DFT results

ZrCo3B (Pm-3m) by r²SCAN -> mean atomic volume 11.3 Å3/atom
AgTlGeSe4 (I-4) by PET-OMat-S (machine-learned potential) (remark: without LO-TO splitting) -> highest optical phonon frequency at Γ 254 cm^-1
Be3Zn2SeTe4 (R3m), -0.75% axial strain in the [11-20] direction by r²SCANh -> computed Eg 2.24 eV
K3InI4 (I4/mmm), +2% axial strain in the [100] direction by PBEsol (remark: without LO-TO splitting) -> highest optical phonon frequency at Γ 113 cm^-1
ZnLaYAl (F-43m) by PET-MAD-S 1.6 (machine-learned potential) -> formation enthalpy -0.44 eV atom⁻¹
BeZn4Se3Te2 (Imm2), -0.5% axial strain in the [010] direction by r²SCAN (remark: without LO-TO splitting) -> highest optical phonon frequency at Γ 483 cm^-1
Sb2GeO5 (Cmc2_1) by r²SCAN (remark: doubtful) -> directional harmonic mean hole mass ⟨1/mh*⟩⁻¹ 1.859 m₀
Zn3InAlSeS5 (R3) by PBEsol -> average high-frequency dielectric constant 6.147, long-wavelength refractive index n∞ averaged over polarisation directions 2.479, linear birefringence (e-ray index minus o-ray index) 0.037
Mg3Zn3GeO8 (C2/m) by r²SCAN -> density ρ 5.181 g/cm^3, ⟨dNN⟩ 2.012 Å, lattice parameter along the a axis 8.436 Å, b 8.451 Å, length of lattice vector c 5.965 Å, ∠(a, c) of the conventional cell 134.9 deg
MgZnSe2 (P3m1) by PBEsol (remark: without LO-TO splitting) -> highest optical phonon frequency at Γ 292 cm^-1
KRbGeAs2 (Ima2) by PET-MAD-S 1.6 (machine-learned potential) -> bulk modulus 21 GPa
In5P4As (Imm2) by LDA -> directional harmonic mean hole mass ⟨1/mh*⟩⁻¹ 0.086 m₀
CoNi2 (I4/mmm), biaxially strained by +1% in the (001) plane by EAM (force field) (remark: without LO-TO splitting) -> highest optical phonon frequency at Γ 263 cm^-1
AlSiP (P3m1), biaxially strained by -4.5% in the (0001) plane by rSCAN -> E_strain 58.73 meV atom⁻¹, average in-plane stress (tensile positive) -10.76 GPa
KAgSnF6 (P312) by rSCAN (remark: doubtful: it includes the strain energy of another functional's geometry) -> formation enthalpy -2.54 eV atom⁻¹
ZnHfN2 (R-3m) by HSE06 -> lowest zone-centre optic mode frequency (negative when imaginary) 67.28 cm^-1
Ca6SnO8 (Fm-3m), P = 1.5 GPa by PBEsol (remark: without LO-TO splitting) -> highest optical phonon frequency at Γ 526 cm^-1
Ru7Pt (Fmm2) by PBEsol -> electron-phonon resistivity at 300 K 10.8 uOhm cm
In7AlSb8 (F-43m) by r²SCAN -> density ρ 5.441 g/cm^3, ⟨dNN⟩ 2.789 Å, lattice parameter along the a axis 13.01 Å, ⟨dNN⟩ (Sb site, 4-fold coordination) 2.818 Å
LaAlTe2 (Pm) by LDA -> mean atomic volume 27.5 Å3/atom
Ti2GeC (R3m) by HISS (remark: without LO-TO splitting) -> highest optical phonon frequency at Γ 664 cm^-1
Au3Cu5 (Cmmm) by PBEsol -> electronic DOS in a window of about ±0.4 eV centered on the Fermi energy 0.286 states/eV per atom, Hill-averaged shear modulus GH 47.96 GPa, VRH-averaged elastic modulus E 131.6 GPa, Voigt-Reuss-Hill Poisson ratio ν_VRH 0.372, aggregate compressional wave velocity VP 4.108 km s⁻¹, shear sound speed (polycrystalline) 1.857 km s⁻¹
CdHgZn2S4 (R3m), -3% axial strain in the [11-20] direction by HSE06 (remark: without LO-TO splitting) -> highest optical phonon frequency at Γ 334 cm^-1
In2S3 (indium(III) sulfide) (C2/m), biaxially strained by +2% in the (001) plane by PBEsol -> E_strain 5.741 meV atom⁻¹, average in-plane stress (tensile positive) 1.937 GPa